Q: What does rev-vdW-DF2 give for the (010) facet of S2SnSr in P2_1/c, No. 14 (17.5 Å thin film) (remark: doubtful: it includes the strain energy of another functional's geometry)?
A: The specific surface energy is 0.4 J m⁻².

Q: What does RPBE give for the (110) surface of Ti2AgIn in P4mm (9.3 Å film) (remark: doubtful: it includes the strain energy of another functional's geometry)?
A: The specific surface energy is 0.9 J m⁻².

Q: What does DFT-PBEsol give for the (100) facet of ordered Ga0.8Al0.2Sb in Imm2, No. 44 (6.5 Å thin film)?
A: The specific surface energy is 0.6 J m⁻².

Task: estimate the DFT-PBE result for the (11-20) facet of ordered Mg0.5Cd0.25Zn0.25O in P3m1, No. 156 (8.3 Å thin film) (remark: doubtful: it includes the strain energy of another functional's geometry).
Answer: specific surface energy 1.0 J m⁻²

Q: What does DFT (LDA) give for the (110) facet of B1 PbTe (18.2 Å thin film) (remark: doubtful: it includes the strain energy of another functional's geometry)?
A: The specific surface energy is 0.4 J m⁻².

Task: estimate the DFT-PBEsol result for the (101) surface of BaCr2As2 in I4/mmm (3.8 Å film) (remark: not the ground state).
Answer: specific surface energy 1.1 J m⁻²

Task: estimate the DFT-PBE result for the (110) surface of CuInAl in F-43m (6.5 Å film).
Answer: specific surface energy 0.8 J m⁻²

Q: What does DFT-PBEsol give for the (11-20) facet of CuFeSe2 in P3m1, No. 156 (5.9 Å thin film) (remark: doubtful: it includes the strain energy of another functional's geometry)?
A: The specific surface energy is 0.2 J m⁻².

Task: estimate the MACE-MPA-0 (machine-learned potential) result for the (100) facet of Cu2Te2Tl in I4/mmm, No. 139 (7.8 Å thin film).
Answer: specific surface energy 0.2 J m⁻²

Task: estimate the DFT-PBE result for the (110) facet of MoN in I4/mmm, No. 139 (6.0 Å thin film) (remark: doubtful: it includes the strain energy of another functional's geometry).
Answer: specific surface energy 1.7 J m⁻²

Q: What does SevenNet-l3i5 (machine-learned potential) give for the (11-20) facet of FePt in R-3m, No. 166 (4.0 Å thin film)?
A: The specific surface energy is 2.1 J m⁻².

Q: What does DFT-PBEsol give for the (10-10) facet of AuCuSn2 in P-3m1, No. 164 (3.7 Å thin film)?
A: The specific surface energy is 0.7 J m⁻².